DFT results

r2SCAN+rVV10 predicts that the reaction Ge-Se + HF → Ge-F + H-Se of one molecule with one Ge-Se bond in amorphous GeSe2 (at one 2.38 Å bond picked as typical, with the attacked Ge bonded to 4 Se, and the leaving Se to 2 Ge at an angle of 80° to the bond) (remark: a learned potential made the glass) has a ΔZPE of the pre-reaction complex (vs. free molecule + bare glass) of 0.04 eV, a ZPE of the transition state minus that of the free gas and the empty glass of -0.06 eV and a zero-point contribution to the energy of reaction (referenced to the isolated molecule and pristine glass) of 0.01 eV.
r2SCAN+rVV10 predicts that the reaction Si-N + HBr → Si-Br + H-N of one molecule with one Si-N bond in a-Si4O5N2 (at one 1.73 Å bond picked as typical, with the attacked Si bonded to 3 O and 1 N, and the leaving N to 3 Si at angles of 111° and 117° to the bond) (remark: a learned potential made the glass) has a ΔZPE of the pre-reaction complex (vs. free molecule + bare glass) of 0.05 eV.
r2SCAN+rVV10 predicts that the reaction La-O + H2 → La-H + H-O of one molecule with one La-O bond in a-La2O3 (at one 2.44 Å bond picked for a low transition state, with the attacked La bonded to 6 O, and the leaving O to 4 La at angles of 90°, 119° and 137° to the bond) (remark: a learned potential made the glass) has a ΔZPE of the pre-reaction complex (vs. free molecule + bare glass) of 0.17 eV.
r2SCAN+rVV10 gives the reaction Si-CH3 + CH3OH → Si-OCH3 + CH4 of one molecule with one Si-CH3 bond in porous OSG (SiCOH) with CH3/Si = 2/3 (Si27C18O45H54 cell) (at one 1.84 Å bond picked for a low transition state, with the attacked Si bonded to 3 O and 1 C, and the leaving C to 3 H and 1 Si at angles of 111°, 111° and 112° to the bond) (remark: the glass is a bond-switching model) a ΔZPE of the pre-reaction complex (vs. free molecule + bare glass) of 0.04 eV, a ZPE of the transition state minus that of the free gas and the empty glass of -0.08 eV and a zero-point vibrational energy correction to ΔE_rxn (from the separated molecule and glass, by-product taken out to the gas phase) of -0.01 eV.
r2SCAN+rVV10 gives the reaction As-Se + HF → As-F + H-Se of one molecule with one As-Se bond in amorphous As2Se3 (at one 2.43 Å bond picked for a low product, with the attacked As bonded to 3 Se, and the leaving Se to 2 As at an angle of 88° to the bond) (remark: a learned potential made the glass) a ΔZPE of the pre-reaction complex (vs. free molecule + bare glass) of 0.04 eV and a zero-point contribution to the energy of reaction (referenced to the isolated molecule and pristine glass) of -0.01 eV.
r2SCAN+rVV10 predicts that the reaction Si-O + H2S → Si-SH + H-O of one molecule with one Si-O bond in amorphous SiO2 with one OH group to six Si (modelled as Si36O75H6) (at one 1.59 Å bond picked as typical, with the attacked Si bonded to 4 O, and the leaving O to 2 Si at an angle of 172° to the bond) (remark: the glass is a bond-switching model) has a ΔZPE of the pre-reaction complex (vs. free molecule + bare glass) of 0.09 eV.
r2SCAN+rVV10 gives the reaction W-O + HBr → W-Br + H-O of one molecule with one W-O bond in a-WO3 (at one 1.91 Å bond picked as typical, with the attacked W bonded to 5 O, and the leaving O to 2 W at an angle of 108° to the bond) (remark: a learned potential made the glass; its cells are open ones, with large voids) a ΔZPE of the pre-reaction complex (vs. free molecule + bare glass) of 0.03 eV.
r2SCAN+rVV10 predicts that the reaction Ge-S + HCl → Ge-Cl + H-S of one molecule with one Ge-S bond in a-GeS2 (at one 2.21 Å bond picked as typical, with the attacked Ge bonded to 4 S, and the leaving S to 2 Ge at an angle of 98° to the bond) (remark: a learned potential made the glass) has a ΔZPE of the pre-reaction complex (vs. free molecule + bare glass) of 0.05 eV.